Calculated properties

Cs2Co3F8 [C2/m] | r2SCAN+U | other spins edge below the valence band top: 0.70 eV | other spins edge above the conduction band bottom: 0.20 eV
NaFe2O3 [P21/m] | r2SCAN+U | other spins edge below the valence band top: 0.98 eV | other spins edge above the conduction band bottom: 1.76 eV
K3Pb2US6 [C2/m] | r2SCAN+rVV10 | other spins edge below the valence band top: 0.09 eV | other spins edge above the conduction band bottom: 0.32 eV
Ca2UMoO6 [R3] | r2SCAN+U | other spins edge below the valence band top: 1.85 eV | other spins edge above the conduction band bottom: 0.21 eV
PuBrCl2 [Cc] | r2SCAN+U | other spins edge below the valence band top: 1.36 eV | other spins edge above the conduction band bottom: 1.70 eV
C8H8Br2N4O2Re [C2/c] | r2SCAN+rVV10 | other spins edge below the valence band top: 0.21 eV | other spins edge above the conduction band bottom: 2.86 eV
Cs2NpO2(SO4)2 [P21/c] | r2SCAN+U | other spins edge below the valence band top: 0.04 eV | other spins edge above the conduction band bottom: 0.40 eV
Eu2MgH6 [P-3m1] | r²SCAN | other spins edge below the valence band top: 2.51 eV | other spins edge above the conduction band bottom: 0.35 eV
Ca2YbSbO6 [Pc] | r²SCAN | other spins edge below the valence band top: 0.22 eV | other spins edge above the conduction band bottom: 3.32 eV
EuGe(PO4)2 [C2/m] | r²SCAN | other spins edge below the valence band top: 4.74 eV | other spins edge above the conduction band bottom: 0.11 eV
MgCr2Ge4O12 [C2] | r2SCAN+U | other spins edge below the valence band top: 1.10 eV | other spins edge above the conduction band bottom: 0.42 eV
EuCl2·2H2O [C2/c] | r2SCAN+rVV10 | other spins edge below the valence band top: 4.45 eV | other spins edge above the conduction band bottom: 0.25 eV